electron-induced ionization and fragmentation of an isolated CF3CH2CHF2 molecule into a rearranged CHF2CH2⁺ ion and a neutral CF3 fragment (2 outgoing electrons), parent molecule: 1,1,1,3,3-pentafluoropropane by B2GP-PLYP-D3(BJ)//ωB97X-D3(BJ) (remark: this method's mean absolute error is over its lab check's limit) → thermochemical threshold Eth(0 K) 11.71 eV
the gas-phase dissociative ionization e⁻ + GaBr3(NCMe) → GaBr2(NCMe) + Br⁺ + 2 e⁻, NCMe: acetonitrile by r2SCAN-D4//ωB97X-D3(BJ) (remark: not checked against measurements) → thermochemical threshold Eth(0 K) 15.54 eV
SiHFCl + Br⁺ + 2e⁻ channel in the electron ionization of gas-phase SiHFClBr by B2GP-PLYP-D3(BJ)//ωB97X-D3(BJ) (remark: not checked against measurements) → thermochemical threshold Eth(0 K) 15.72 eV
TeBr2 + Br⁺ + 2e⁻ channel in the electron ionization of gas-phase TeBr3 by CCSD(T)//ωB97X-D3(BJ) (remark: not checked against measurements) → thermochemical threshold Eth(0 K) 12.66 eV
gas-phase dissociative ionization e⁻ + GaCl(OMe) → GaCl + OCH3⁺ (rearranged) + 2 e⁻ by r2SCAN-D4//ωB97X-D3(BJ) (remark: not checked against measurements) → thermochemical threshold Eth(0 K) 8.94 eV
the gas-phase ion-pair formation e⁻ + Ru(NH2) → Ru⁺ + NH2⁻ + e⁻ by ωB97M-V//ωB97X-D3(BJ) (remark: not checked against measurements; an atom's spin-orbit lowering may be too small) → thermochemical threshold Eth(0 K) 9.03 eV
Cl⁻ + Ni(OH)⁺ ion-pair channel of gas-phase NiCl(OH) under electron impact by ωB97M-V//ωB97X-D3(BJ) (remark: not checked against measurements) → thermochemical threshold Eth(0 K) 8.96 eV
the gas-phase dissociative electron attachment e⁻ + InCl2(OSiMe3) → InCl(OSiMe3)⁻ + Cl by r2SCAN-D4//ωB97X-D3(BJ) (remark: not checked against measurements) → thermochemical threshold Eth(0 K) 0.57 eV